{"compound": "monoclinic GeSi2N4", "space_group": "Pm", "system": "-1.5% equibiaxial strain in (001)", "method": "GFN1-xTB (tight binding)", "directionally averaged hole effective mass (harmonic mean) [mₑ]": 2.139, "total energy per atom referenced to zero strain [meV per atom]": 4.595, "mean in-plane stress σ∥ (positive = tensile) [GPa]": -4.197}
{"compound": "monoclinic Zr6Au2Cu", "space_group": "C2/m", "system": "strained +2.4% in shear between [010] and [100]", "method": "SevenNet-0 (machine-learned potential)", "total energy per atom referenced to zero strain [meV per atom]": 0.816, "tangential stress [GPa]": 0.517}
{"compound": "hexagonal InTe", "space_group": "P6_3/mmc", "system": "under uniaxial strain of +1.5% in the [11-20] direction, other dimensions fixed", "method": "PBE+D3(BJ)", "mean distance to the closest neighbouring atom [angstrom]": 2.829, "shortest Te–X distance (X in the first shell) [angstrom]": 2.864, "largest Te–ligand distance in the first coordination shell [angstrom]": 2.870}
{"compound": "Al3V3N8", "space_group": "P-6", "system": "+1.6% uniaxial strain along [1-100], other dimensions held", "method": "PBEsol", "total energy per atom referenced to zero strain [meV per atom]": 2.090, "applied uniaxial stress (σ > 0 for tension) [GPa]": 3.560}
{"compound": "AuAg2Sn3", "space_group": "Fmm2", "method": "PBEsol", "calculated E_gap [eV]": 0.00}
{"compound": "cubic PtTl4", "space_group": "Im-3m", "method": "LDA", "volume [Å³/atom]": 26.6}
{"compound": "tetragonal TiHfCN", "space_group": "P4/mmm", "system": "+0.75% equibiaxial strain in (001)", "method": "PBE", "a [angstrom]": 3.161, "unit-cell parameter c [angstrom]": 4.479, "ρ [g/cc]": 9.363, "mean distance to the closest neighbouring atom [angstrom]": 2.235, "shortest Ti–X distance (X in the first shell) [angstrom]": 2.235, "largest Ti–ligand distance in the first coordination shell [angstrom]": 2.240}
{"compound": "trigonal Mg3Zn3STe5", "space_group": "P3m1", "method": "PET-OMat-S+D3(BJ) (machine-learned potential)", "remark": "without LO-TO splitting", "highest-frequency Γ mode without LO–TO splitting [cm^-1]": 374}
{"compound": "orthorhombic TiMoN", "space_group": "Imma", "method": "optB86b-vdW", "density of electronic states g(E) within roughly 0.4 eV on either side of the Fermi level [states/eV per atom]": 0.581}
{"compound": "trigonal GaAlN2", "space_group": "P3m1", "system": "-0.75% equibiaxial strain in (0001)", "method": "MACE-MPA-0+D3(BJ) (machine-learned potential)", "volume [Å³/atom]": 10.8}
{"compound": "AuLiI2", "space_group": "R3m", "method": "PET-OMat-S (machine-learned potential)", "remark": "without LO-TO splitting", "highest-frequency Γ mode without LO–TO splitting [cm^-1]": 254}
{"compound": "gray antimony (Sb)", "system": "-1% uniaxial deformation along [11-20]", "method": "PET-MAD-S 1.6 (machine-learned potential)", "total energy per atom referenced to zero strain [meV per atom]": 0.489, "applied uniaxial stress (σ > 0 for tension) [GPa]": -0.492}
{"compound": "InAlN2", "space_group": "Cm", "system": "-1.5% uniaxial strain along [100]", "method": "MACE-MPA-0+D3(BJ) (machine-learned potential)", "total energy per atom referenced to zero strain [meV per atom]": 1.894, "applied uniaxial stress (σ > 0 for tension) [GPa]": -3.167}
{"compound": "trigonal GeSi3C3Sn", "space_group": "P3m1", "system": "at 6 GPa", "method": "r2SCAN", "relative volume change [%]": -3.897}
{"compound": "cubic PbVS3", "space_group": "Pm-3m", "method": "PBEsol", "ρ [g/cc]": 6.051, "mean distance to the closest neighbouring atom [angstrom]": 2.490, "a [angstrom]": 4.598, "average of the 2 shortest interatomic distances from the S site [angstrom]": 2.299}
{"compound": "hexagonal TiCoSi", "space_group": "P-62m", "method": "LDA", "density of electronic states g(E) within roughly 0.2 eV on either side of the Fermi level [states/eV per atom]": 0.743}
{"compound": "GaAl4As5", "space_group": "Cm", "method": "r2SCAN", "directionally averaged hole effective mass (harmonic mean) [mₑ]": 0.240}
{"compound": "ZrPtS4", "space_group": "P2/m", "method": "PBE+D3(BJ)", "volume [Å³/atom]": 19.7}
{"compound": "tetragonal BaTe2", "space_group": "I4/mcm", "method": "r2SCAN", "remark": "without LO-TO splitting", "highest-frequency Γ mode without LO–TO splitting [cm^-1]": 179}
{"compound": "Zn5SeTe4", "space_group": "I-4", "method": "Stillinger-Weber (force field)", "volume [Å³/atom]": 27.2}
{"compound": "tetragonal V2RuFe", "space_group": "P4/mmm", "method": "PBEsol", "volume [Å³/atom]": 12.3}
{"compound": "MoSe2", "system": "isolated sheet, biaxial strain ε∥ = +1.5%", "method": "PBEsol", "calculated E_gap [eV]": 0.00}
{"compound": "orthorhombic Ag3In3Sb2", "space_group": "Pmm2", "system": "at 4 GPa", "method": "r2SCAN", "density of electronic states g(E) within roughly 0.2 eV on either side of the Fermi level [states/eV per atom]": 0.371}
{"compound": "monoclinic SnWO5", "space_group": "Pm", "system": "+2.25% equibiaxial strain in (010)", "method": "PBE", "calculated Eg^dir [eV]": 1.538}
{"compound": "AsSbS3", "system": "isolated sheet", "method": "PBEsol", "remark": "doubtful", "CBM depth below vacuum [eV]": 5.08}
{"compound": "orthorhombic Ta3NbSe16I2", "space_group": "F222", "method": "PBE", "calculated Eg^dir [eV]": 0.211}
{"compound": "orthorhombic WPtSi", "space_group": "Cmcm", "method": "PBE", "density of electronic states g(E) within roughly 0.2 eV on either side of the Fermi level [states/eV per atom]": 0.643}
{"compound": "CuH", "space_group": "P63mc", "method": "HSEsol", "calculated E_gap [eV]": 1.54}
{"compound": "monoclinic HfSi2N4", "space_group": "Cc", "method": "PBEsol", "average of the 4 shortest interatomic distances from the Hf site [angstrom]": 2.082}
{"compound": "tetragonal Sc2VCo5B2", "space_group": "P4/mbm", "method": "PBE", "volume [Å³/atom]": 11.2}
{"compound": "HfZrN2Br2", "system": "isolated sheet", "method": "LDA", "a [angstrom]": 3.570, "mean distance to the closest neighbouring atom [angstrom]": 2.348, "height difference Δz between the highest and lowest atoms [angstrom]": 6.452, "shortest Br–X distance (X in the first shell) [angstrom]": 2.830, "largest Br–ligand distance in the first coordination shell [angstrom]": 3.152}
{"compound": "lithium niobate-type TiFeO3", "method": "BLYP", "remark": "not the ground state", "calculated E_gap [eV]": 0.00}